Calculated properties

a-InGaZnO4 (cooling rate 3 K/ps), Zn atom (bonded to 4 O; 3.17 Å from the defect) at an O vacancy (charge +2; the missing O was bonded to 2 Ga and 1 Zn; nearest metals Ga at 1.9 Å, Ga at 2.0 Å, Zn at 2.7 Å, Zn at 2.8 Å and Zn at 3.2 Å) / r2SCAN (remark: not checked against measurements; a learned potential made the glass; without the cell's charged background, about 0.2 eV higher per unit of positive charge; with the core hole its sign may differ) / Zn 1s binding energy shift without final-state effects, relative to the Zn average in the defect-free film: 0.04 eV / defect-induced initial-state shift in the Zn 1s binding energy of the same atom: 0.05 eV